Calculated properties

optB88-vdW+U gives Li2CuAgO4 (Pmm2) (remark: doubtful: it includes the strain energy of another functional's geometry) an energy of mixing from Cu3AgO4 and Li3AgO4 in the Pmmm structure of -39.79 meV/atom.